According to rev-vdW-DF2, the step Ir(acac)3* → Ir(CH3C(O)CC(CH3)O)(acac)2* + H* on the (211) face of iridium precovered by 4.4 Al atoms per nm² (1.82 nm² cell, acac: acetylacetonate) has a TS C···H distance (bond cleavage) of 1.46 angstrom, a magnitude of the TS imaginary frequency with the slab atoms held fixed of 632 cm^-1, a q_Bader(ads) at the TS of -1.48 e and a ΔE_ZPE‡ for the forward reaction of -0.17 eV.
According to rev-vdW-DF2, the reaction CH3CH2OH* → CH3CHOH* + H* on Ru(0001) precovered with 0.6 cymene per nm² (1.59 nm² cell, cymene: p-cymene) has a TS C···H distance (bond cleavage) of 1.50 angstrom, a magnitude of the TS imaginary frequency with the slab atoms held fixed of 909 cm^-1, a q_Bader(ads) at the TS of -0.14 e and a ΔE_ZPE‡ for the forward reaction of -0.16 eV.
According to rev-vdW-DF2, the HCOOH* → COOH* + H* step on the (111) facet of Rh precovered with 1.3 hfac per nm² (1.57 nm² cell, hfac: hexafluoroacetylacetonate) has a TS C···H distance (bond cleavage) of 1.21 angstrom, a magnitude of the TS imaginary frequency with the slab atoms held fixed of 128 cm^-1, a q_Bader(ads) at the TS of -0.11 e and a ΔE_ZPE‡ for the forward reaction of -0.08 eV.
According to rev-vdW-DF2, the reaction Co(tmeda)Cl2* → Co(CH3N(CH2)CH2CH2N(CH3)CH3)Cl2* + H* on Si-terminated CoSi2(111) precovered with 8.1 H per nm² (1.49 nm² cell, tmeda: tetramethylethylenediamine) (remark: the layer has a lower arrangement that the search missed; the barrier may be far too high, as the path may not begin at the reactant's lowest pose) has a TS C···H distance (bond cleavage) of 1.76 angstrom, a magnitude of the TS imaginary frequency with the slab atoms held fixed of 438 cm^-1, a q_Bader(ads) at the TS of -0.60 e and a ΔE_ZPE‡ for the forward reaction of -0.22 eV.